DFT results

When NpAsTe (P4/nmm) is calculated with r²SCAN, the calculated band gap is 0.00 eV.

When PtCo3Al (Imm2) (with the lattice vectors of PtCu3Al) is calculated with GGA-PBEsol, the bulk elastic modulus is 163 GPa.

We ran GGA-PBEsol on CaGe4O9 (C2) ((010) plane strained biaxially by +1%) and found that its electron effective mass is 0.34 mₑ.

We ran GGA-PBEsol on Gd4GeAsSe2 (P2/m) and found that its N(E) within ~0.2 eV of EF is 0.504 states/eV per atom, its spin polarization P close to the Fermi level is -53.92 % and its maximum site-projected spin moment is 6.772 μB.

When Mo3S2Te4 (P3m1) (at 3 GPa) is calculated with r2SCAN+D3(BJ), the volume per atom is 21.9 Å3/atom.

We ran MACE-MPA-0 (machine-learned potential) on Sc2RuAlO6 (R-3) and found that its frequency of the lowest Γ-point optical mode (negative values denote imaginary frequencies) is 185.8 cm-1.

We ran rev-vdW-DF2 on GeSe2 (P41212) and found that its volume per atom is 26.7 Å3/atom.

We ran r²SCAN on In3Ga2N4As (I-4m2) and found that its N(E) within ~0.2 eV of EF is 0.110 states/eV per atom.